First-principles data

crystal	case	theory	remark	shortest O–La bond length [angstrom]	maximum bond distance r_max(O–La) [angstrom]
adsorbate-free hexagonal La2O3(0001)	surface O atom (bonded to 4 La; 0.7 Å below the adsorbate-free surface's top heavy atom) beside reacted SiHMe3 (split into C3H9Si (on O) and H (on La)), adsorbed at an areal density of 0.83/nm²	r2SCAN+rVV10	other products may be lower	2.29	2.77